Calculated properties

- gas-phase protolysis Ru(EtCp)2 + N2H4 → Ru(NH2NH)(EtCp) + EtCpH, EtCpH: 1-ethylcyclopentadiene: ωB97M-V//ωB97X-D3(BJ) (remark: this method missed its lab check on transition metals' reaction enthalpies) reaction enthalpy at 298 K 236.5 kJ/mol, Gibbs energy of reaction at 100 °C and 1 bar 220.0 kJ/mol, Gibbs energy of reaction at 200 °C and 1 bar 215.7 kJ/mol, Gibbs energy of reaction at 300 °C and 1 bar 211.5 kJ/mol, Gibbs energy of reaction at 400 °C and 1 bar 207.3 kJ/mol
- gas-phase reaction ZnH(iBu) → ZnH2 + Me2C=CH2: ωB97M-V//PBE0-D3(BJ) (remark: not checked against measurements) reaction enthalpy at 298 K 86.8 kJ/mol, Gibbs energy of reaction at 298 K and 1 bar 45 kJ/mol, Gibbs energy of reaction at 500 K and 1 bar 16 kJ/mol, Gibbs energy of reaction at 700 K and 1 bar -13 kJ/mol
- the gas-phase reaction ZnCl(OEt) → ZnCl(OH) + C2H4: ωB97M(2)//PBE0-D3(BJ) (remark: not checked against measurements) reaction enthalpy at 298 K 51.6 kJ/mol
- gas-phase reaction TiI4 + H2 → TiHI3 + HI: ωB97M-V//PBE0-D3(BJ) in PySCF (remark: not checked against measurements) reaction enthalpy at 298 K 144.9 kJ/mol
- gas-phase reaction GaH2Ph → GaH + C6H6: ωB97M-V//PBE0-D3(BJ) (remark: not checked against measurements) reaction enthalpy at 298 K 54.7 kJ/mol, Gibbs energy of reaction at 298 K and 1 bar 19 kJ/mol, Gibbs energy of reaction at 500 K and 1 bar -6 kJ/mol, Gibbs energy of reaction at 700 K and 1 bar -29 kJ/mol
- insertion channel of the gas-phase SiCl2 + SiCl(CH3)3 reaction leading to CH3Si(CH3)2SiCl3: r2SCAN-D4//ωB97X-D3(BJ) reaction enthalpy at 298 K -145.7 kJ/mol
- metathesis reaction TaCl5 + Zn(C2H5)2 → Ta(C2H5)Cl4 + Zn(C2H5)Cl in the gas phase: r2SCAN-D4//ωB97X-D3(BJ) (remark: not checked against measurements) reaction enthalpy at 298 K -38.3 kJ/mol
- the gas-phase reaction Ti(C6H6)2 → Ti(C6H6) + C6H6: optB88-vdW//PBE0-D3(BJ) (remark: not checked against measurements; a ground state's spin is unsure) reaction enthalpy at 298 K 318.4 kJ/mol
- Cu(dmap)2 + H → Cu(CH3N(CH2)CH2CH(CH3)O)(dmap) + H2 (abstraction, gas phase), dmap: 1-dimethylamino-2-propoxide: PBE0-D3(BJ)//ωB97X-D3(BJ) (remark: the same calculation in ωB97M-V missed its lab check on transition metals' reaction enthalpies) reaction enthalpy at 298 K -107.5 kJ/mol
- the gas-phase abstraction Cu(iPr-amd) + H → Cu(CH3CH(CH3)NC(CH2)NCH(CH3)CH3) + H2, iPr-amd: N,N'-diisopropylacetamidinate: ωB97M-V//ωB97X-D3(BJ) (remark: this method missed its lab check on transition metals' reaction enthalpies) reaction enthalpy at 298 K -26.8 kJ/mol, Gibbs energy of reaction at 100 °C and 1 bar -30.9 kJ/mol, Gibbs energy of reaction at 200 °C and 1 bar -32.3 kJ/mol, Gibbs energy of reaction at 300 °C and 1 bar -33.8 kJ/mol, Gibbs energy of reaction at 400 °C and 1 bar -35.5 kJ/mol
- gas-phase abstraction Ru(dmbd)(CO)3 + OH → Ru(CH3C(CH2)C(CH2)CH2)(CO)3 + H2O, dmbd: 2,3-dimethylbutadiene: PW6B95-D3(BJ)//ωB97X-D3(BJ) (remark: the same calculation in ωB97M-V missed its lab check on transition metals' reaction enthalpies) reaction enthalpy at 298 K -104.0 kJ/mol
- gas-phase reaction Mo(PF3)6 → Mo(PF3)5 + PF3: ωB97M(2)//PBE0-D3(BJ) (remark: the same calculation in ωB97M-V missed its lab check) reaction enthalpy at 298 K 189.9 kJ/mol
- gas-phase reaction Al(C2H5)F2 → Al(C2H5)F + F: r2SCAN+rVV10//PBE0-D3(BJ) (remark: not checked against measurements) reaction enthalpy at 298 K 650.0 kJ/mol
- gas-phase reaction Pt(CH3)3Cp → Pt(CH3)3 + Cp: r2SCAN+rVV10//PBE0-D3(BJ) (remark: not checked against measurements) reaction enthalpy at 298 K 287.2 kJ/mol
- the gas-phase reaction Hf(NMe2)4 + NH3 → Hf(NH2)(NMe2)3 + HNMe2: ωB97M-V//PBE0-D3(BJ) (remark: not checked against measurements) reaction enthalpy at 298 K 4.5 kJ/mol, Gibbs energy of reaction at 298 K and 1 bar -5 kJ/mol, Gibbs energy of reaction at 500 K and 1 bar -13 kJ/mol, Gibbs energy of reaction at 700 K and 1 bar -22 kJ/mol
- metathesis reaction TaBr5 + Al(CH3)2Cl → TaBr4Cl + Al(CH3)2Br in the gas phase: CCSD(T)//ωB97X-D3(BJ) (remark: not checked against measurements) reaction enthalpy at 298 K -0.1 kJ/mol
- the gas-phase reaction AlH(CH3)I → AlI + CH4: r2SCAN-D4//PBE0-D3(BJ) (remark: not checked against measurements) reaction enthalpy at 298 K 74.0 kJ/mol
- gas-phase reaction Ta(NtBu)(NEt2)3 → Ta(NtBu)H(NEt2)2 + EtN=CHMe: ωB97M-V//PBE0-D3(BJ) (remark: not checked against measurements) reaction enthalpy at 298 K 162.8 kJ/mol, Gibbs energy of reaction at 298 K and 1 bar 104 kJ/mol, Gibbs energy of reaction at 500 K and 1 bar 61 kJ/mol, Gibbs energy of reaction at 700 K and 1 bar 17 kJ/mol
- gas-phase reaction HfCl4 + Si(NH2)3 → HfCl3 + SiCl(NH2)3, second reactant: a molecular model of a K centre, which is a threefold Si with an unpaired electron; surface modeled: silicon nitride: ωB97M-V//ωB97X-D3(BJ) (remark: not checked against measurements; the pair has a much lower bound form, so the molecule may stay on the site instead; strong spin-orbit coupling is left out) reaction enthalpy at 298 K -11.8 kJ/mol, Gibbs energy of reaction at 100 °C and 1 bar -12.3 kJ/mol, Gibbs energy of reaction at 200 °C and 1 bar -12.5 kJ/mol, Gibbs energy of reaction at 300 °C and 1 bar -12.7 kJ/mol, Gibbs energy of reaction at 400 °C and 1 bar -12.8 kJ/mol
- gas-phase reaction CH3N(CH3)CH2C(CH3)O → CH3C(CH2)O + N(CH3)2: rev-vdW-DF2//PBE0-D3(BJ) (remark: not checked against measurements) reaction enthalpy at 298 K 288.3 kJ/mol
- the gas-phase reaction CaCp2 + H2O → CaCp(OH) + CpH: ωB97M(2)//PBE0-D3(BJ) (remark: not checked against measurements) reaction enthalpy at 298 K 65.4 kJ/mol
- the gas-phase reaction SiH3N(C(CH3)(NCH3))(CH3) → CH3NC(CH3)NCH2 + SiH4: ωB97M-V//PBE0-D3(BJ) (remark: not checked against measurements) reaction enthalpy at 298 K 174.2 kJ/mol
- addition reaction MoO2Cl2 + HCHO → Mo(HCOO)(OH)Cl2 in the gas phase: PW6B95-D3(BJ)//ωB97X-D3(BJ) (remark: not checked against measurements) reaction enthalpy at 298 K -49.8 kJ/mol
- gas-phase reaction RuCpEt(CO)2 + NH3 → RuEt(NH2)(CO)2 + CpH: r2SCAN-D4//PBE0-D3(BJ) (remark: not checked against measurements) reaction enthalpy at 298 K 181.6 kJ/mol